reaction MoCp2Cl* → MoCpCl* + (Cp)* on Mo(110) by rev-vdW-DF2 (remark: this method missed its lab check; further bonds break past the saddle) -> activation barrier from the adsorbed reactant 0.51 eV
CHCCHCHCCH(ads) → CHCCHCHC(ads) + CH(ads) on W(110) by RPBE//rev-vdW-DF2 -> activation barrier from the adsorbed reactant 1.13 eV, energy of the transition state relative to the gas-phase reactant -5.92 eV
elementary step NHN* → N$_2$* + H* at the N/Ti-terminated (100) surface of TiN by rev-vdW-DF2 (remark: this method missed its lab check; the saddle is mainly another motion than the bond's breaking) -> activation barrier from the adsorbed reactant 0.59 eV
CH$_3$C(C)NC(ads) → CH$_3$CC(ads) + CN(ads) on Ni(111) by r2SCAN+rVV10//rev-vdW-DF2 (remark: the same calculation in rev-vdW-DF2 missed its lab check) -> activation barrier from the adsorbed reactant 0.89 eV
BHI2* → BI2* + H* on Cu(111) by rev-vdW-DF2 (remark: this method missed its lab check; only an estimate, as no saddle converged; the top lies below the separated reactants or products) -> activation barrier from the adsorbed reactant -0.07 eV, energy of the transition state relative to the gas-phase reactant -0.71 eV
the reaction Al(CH3)F2* → AlF2* + CH3* on Al-terminated Al3Ti(110) by r2SCAN+rVV10//rev-vdW-DF2 (remark: the same calculation in rev-vdW-DF2 missed its lab check; the top lies below the separated reactants or products) -> activation barrier from the adsorbed reactant 0.53 eV, energy of the transition state relative to the gas-phase reactant -1.57 eV
the reaction CO* → C* + O* on Si-terminated CoSi2(111) precovered with 16.1 Si per nm², 1.12 nm² cell by optB88-vdW//rev-vdW-DF2 (remark: the same calculation in rev-vdW-DF2 missed its lab check on clean surfaces' barriers) -> activation barrier from the adsorbed reactant 1.62 eV, energy of the transition state relative to the gas-phase reactant 1.42 eV, energy of the transition state less that on the clean surface, both relative to the gas 0.79 eV
the reaction HCHO* → CH2* + O* on Si-terminated C49-TiSi2(021) (axes a < c < b) by optB88-vdW//rev-vdW-DF2 (remark: the same calculation in rev-vdW-DF2 missed its lab check; the surface itself rearranges) -> activation barrier from the adsorbed reactant 0.58 eV
elementary step Al(CH$_2$CHCH$_2$)Cl$_2$* → Al(CH$_2$CHCH$_2$)Cl* + Cl* at the Al/Ni-terminated (110) surface of NiAl by rev-vdW-DF2 (remark: this method missed its lab check) -> activation barrier from the adsorbed reactant 0.36 eV, energy of the transition state relative to the gas-phase reactant -1.55 eV
reaction Hf(N(CH3)2)(NH2)* → Hf(N(CH3)2)* + NH2* on Hf/N-terminated HfN(100) by optB88-vdW//rev-vdW-DF2 (remark: the same calculation in rev-vdW-DF2 missed its lab check; the program warned about an electronic state; the top lies below the separated reactants or products) -> activation barrier from the adsorbed reactant 1.35 eV
bond scission of adsorbed CF$_3$ that gives CF$_2$* and F* on ruthenium (0001) by rev-vdW-DF2 (remark: this method missed its lab check) -> activation barrier from the adsorbed reactant 0.10 eV
bond scission of adsorbed Rh(CH$_2$CHCH$_2$)$_3$ that gives Rh(CH$_2$CHCH$_2$)$_2$(CH$_2$CHCH)* and H* on rhodium (111) by RPBE//rev-vdW-DF2 (remark: it probably has a faster way to split; the reactant is unbound in this method, so this means little) -> activation barrier from the adsorbed reactant 0.87 eV
the reaction SiH2CH2CHCH2* → CH2CHCH2* + SiH2* on Ni/Si-terminated NiSi(111) by optB88-vdW//rev-vdW-DF2 (remark: the same calculation in rev-vdW-DF2 missed its lab check) -> activation barrier from the adsorbed reactant 1.05 eV
the reaction CCHCHC* → CHCHC* + C* on Al-terminated γ-TiAl(110) by optB88-vdW//rev-vdW-DF2 (remark: the same calculation in rev-vdW-DF2 missed its lab check) -> activation barrier from the adsorbed reactant 1.46 eV
reaction CH$_3$O* → CH$_3$* + O* on Ru/Si-terminated CsCl-type RuSi(110) by optB88-vdW//rev-vdW-DF2 (remark: the same calculation in rev-vdW-DF2 missed its lab check; the program warned about an electronic state) -> activation barrier from the adsorbed reactant 1.61 eV
the reaction SiI2N(CH3)2* → SiIN(CH3)2* + I* on Si-terminated NbSi2(10-12) by rev-vdW-DF2 (remark: this method missed its lab check) -> activation barrier from the adsorbed reactant 0.24 eV
dissociation of Al(CH$_3$CH(CH$_2$)CH$_3$)2(Me-amd)* into Al(CH$_3$CH(CH$_2$)CH$_3$)(Me-amd)* and CH$_3$CH(CH$_2$)CH$_3$* on Al/Co-terminated CoAl(110), Me-amd: N,N'-dimethylacetamidinate by r2SCAN+rVV10//rev-vdW-DF2 (remark: the same calculation in rev-vdW-DF2 missed its lab check; the program warned about an electronic state; the saddle has no imaginary mode on a rigid slab; the slab's lower magnetic state isn't used) -> activation barrier from the adsorbed reactant 0.33 eV
elementary step *SiBr → *Br + *Si on the Si-terminated tetragonal WSi$_2$(112) surface by optB88-vdW//rev-vdW-DF2 (remark: the same calculation in rev-vdW-DF2 missed its lab check) -> activation barrier from the adsorbed reactant 0.20 eV
reaction Sc(cyclo[C(CH2)CHCHCHCH])* → Sc* + cyclo[C(CH2)CHCHCHCH]* on Al/Sc-terminated Al3Sc(111) precovered with 12.1 N per nm², A = 1.16 nm² by rev-vdW-DF2 (remark: this method missed its lab check on clean surfaces' barriers; the surface itself rearranges; the layer rearranges into a lower form than its reference; the layer has a lower arrangement that the search missed; counts from the reactant's rearranged layer; the top may be too high, as its layer is in a higher form than the reactant's; may include a further rebuilding of the surface) -> activation barrier from the adsorbed reactant 2.71 eV
reaction Cu(hfac)(vtms)* → Cu(vtms)* + hfac* on Al-terminated θ-CuAl2(001) precovered with 15.9 Al per nm², 1.83 nm² cell, hfac: hexafluoroacetylacetonate, vtms: vinyltrimethylsilane, SiC5H12 by r2SCAN+rVV10//rev-vdW-DF2 (remark: the same calculation in rev-vdW-DF2 missed its lab check on clean surfaces' barriers; the surface itself rearranges; a bond is so stretched that an adsorbate may be little more than its pieces; an adsorbed state may be short-lived; it may split as it lands; the saddle has no imaginary mode on a rigid slab) -> activation barrier from the adsorbed reactant 0.02 eV
elementary step CH$_3$CH$_2$CH$_2$* → CH$_3$CH$_2$CH* + H* on the N-terminated (10-11) surface of ε-phase TaN by RPBE//rev-vdW-DF2 -> activation barrier from the adsorbed reactant 0.81 eV
dissociation of adsorbed AlH(CH$_3$)$_2$ into adsorbed AlH(CH$_3$) and CH$_3$ on the Al-terminated RuAl(100) surface by RPBE//rev-vdW-DF2 (remark: the saddle has no imaginary mode on a rigid slab) -> activation barrier from the adsorbed reactant 0.69 eV, energy of the transition state relative to the gas-phase reactant -0.59 eV
the reaction SiClI2* → SiClI* + I* on Si-terminated hexagonal MoSi2(10-11) by optB88-vdW//rev-vdW-DF2 (remark: the same calculation in rev-vdW-DF2 missed its lab check; the surface itself rearranges) -> activation barrier from the adsorbed reactant 0.09 eV
elementary step AlH$_3$Cl* → AlH$_3$* + Cl* at the Al/Rh-terminated (110) surface of RhAl by rev-vdW-DF2 (remark: this method missed its lab check) -> activation barrier from the adsorbed reactant 0.53 eV
bond scission in adsorbed C$_2$H$_6$ to give 2 CH$_3$* on Ir(111) by RPBE//rev-vdW-DF2 (remark: only an estimate, as no saddle converged; the reactant is unbound in this method, so this means little) -> activation barrier from the adsorbed reactant 2.15 eV
dissociation of adsorbed CH$_2$CHCH$_2$ into adsorbed CH$_2$CHCH and an adsorbed H atom on Si-terminated PtSi(011) (axes b < a < c) by RPBE//rev-vdW-DF2 -> activation barrier from the adsorbed reactant 1.05 eV
reaction NiCl* → Ni* + Cl* on Ni-terminated δ-Ni2Si(100) (axes b < a < c) by r2SCAN+rVV10//rev-vdW-DF2 (remark: the same calculation in rev-vdW-DF2 missed its lab check) -> activation barrier from the adsorbed reactant 0.35 eV
reaction cyclo[CH(SiCl$_2$)CHCHCHCH]* → (Cp)* + SiCl$_2$* on Si-terminated NiSi$_2$(111) by RPBE//rev-vdW-DF2 (remark: a much lower path may exist) -> activation barrier from the adsorbed reactant 1.49 eV
splitting of chemisorbed SiClOH into adsorbed SiOH and a chlorine adatom on Si-terminated Mo$_3$Si(110) by optB88-vdW//rev-vdW-DF2 (remark: the same calculation in rev-vdW-DF2 missed its lab check) -> activation barrier from the adsorbed reactant 0.36 eV
dissociation of adsorbed CH$_3$CH$_2$CH to adsorbed CH$_3$CH$_2$C and H on Sc/Si-terminated ScSi(010) (unit cell with c < a < b) by rev-vdW-DF2 (remark: this method missed its lab check; the program warned about an electronic state) -> activation barrier from the adsorbed reactant 0.88 eV
SiI$_3$ transfer from adsorbed cyclo[CH(SiI$_3$)CHCHCHCH] to the Si-terminated IrSi(011) surface (indexed with b < a < c) to leave adsorbed Cp by r2SCAN+rVV10//rev-vdW-DF2 (remark: the same calculation in rev-vdW-DF2 missed its lab check) -> activation barrier from the adsorbed reactant 1.39 eV, energy of the transition state relative to the gas-phase reactant -0.96 eV
CH$_2$NH* -> CH$_2$N* + H* on RhSi(011) with the MnP structure, Si-terminated, in the b < a < c setting by rev-vdW-DF2 (remark: this method missed its lab check) -> activation barrier from the adsorbed reactant 1.04 eV, energy of the transition state relative to the gas-phase reactant -0.46 eV